First-principles data

According to r2SCAN, NaLi2Cl3 (P42/mnm) has a crystal density of 1.66 g/cc, a decomposition energy (negative if stable) of 49 meV atom⁻¹ and an atomization energy per atom of 3.39 eV/atom. According to r2SCAN, Th4IrAs3 (#129) has a crystal density of 10.43 g/cc, an atomization energy per atom of 6.36 eV/atom and a density of states at the Fermi energy of 0.653 per eV per atom. According to PBE, USnP2 (P4/nmm) has a crystal density of 7.76 g/cc, a decomposition energy (negative if stable) of 246 meV atom⁻¹, an atomization energy per atom of 4.48 eV/atom and a density of states at the Fermi energy of 1.69 per eV per atom. At the r2SCAN level, Rb3Pd2PtF9 (P-3m1) shows a crystal density of 5.73 g/cc, a decomposition energy (negative if stable) of 110 meV atom⁻¹ and an atomization energy per atom of 3.64 eV/atom. At the r2SCAN level, Hf3Ta2Si3B (#193) shows a crystal density of 11.65 g/cc, an atomization energy per atom of 6.97 eV/atom and a density of states at the Fermi energy of 0.26 per eV per atom. At the PBE level, Cr2CN (P-6m2) shows a crystal density of 6.64 g/cc, a decomposition energy (negative if stable) of -19 meV atom⁻¹, an atomization energy per atom of 5.67 eV/atom and a density of states at the Fermi energy of 0.63 per eV per atom. At the PBE level, CsCr2OS2 (P4/mmm) shows a crystal density of 4.42 g/cc, a decomposition energy (negative if stable) of 46 meV atom⁻¹, an atomization energy per atom of 4.18 eV/atom and a density of states at the Fermi energy of 0.53 per eV per atom. According to rev-vdW-DF2, TlBiSeBr2 (#11) has a crystal density of 6.42 g/cc and a decomposition energy (negative if stable) of 41 meV atom⁻¹. At the r2SCAN level, ZnNi2F6 (#136) shows a crystal density of 4.89 g/cc, a decomposition energy (negative if stable) of 2 meV atom⁻¹ and an atomization energy per atom of 4.15 eV/atom. At the r2SCAN level, Na3Cd2IrO6 (#12) shows a crystal density of 6.53 g/cc, a decomposition energy (negative if stable) of -71 meV atom⁻¹ and an atomization energy per atom of 3.84 eV/atom. According to r2SCAN, EuIrGa2 (Cmcm) has a crystal density of 10.02 g/cc, a decomposition energy (negative if stable) of 17 meV atom⁻¹, an atomization energy per atom of 4.43 eV/atom and a density of states at the Fermi energy of 0.76 per eV per atom. According to r2SCAN, Na8Pd9Pb3 (#166) has a crystal density of 7.29 g/cc, an atomization energy per atom of 2.96 eV/atom and a density of states at the Fermi energy of 0.32 per eV per atom. According to r2SCAN+rVV10, BaYAgTe3 (Cmcm) has a crystal density of 6.19 g/cc, a decomposition energy (negative if stable) of -32 meV atom⁻¹ and an atomization energy per atom of 4.37 eV/atom. At the r2SCAN+U level, Li2FeO3 (#9) shows a crystal density of 3.90 g/cc and a decomposition energy (negative if stable) of 3 meV atom⁻¹. According to r2SCAN, ordered Ge0.5Si0.5H (#198) has a crystal density of 2.70 g/cc, a decomposition energy (negative if stable) of 95 meV atom⁻¹ and an atomization energy per atom of 3.21 eV/atom. According to r2SCAN+rVV10, Fe2Se2Cl15 (#2) has a crystal density of 2.65 g/cc, a decomposition energy (negative if stable) of 73 meV atom⁻¹ and an atomization energy per atom of 2.54 eV/atom.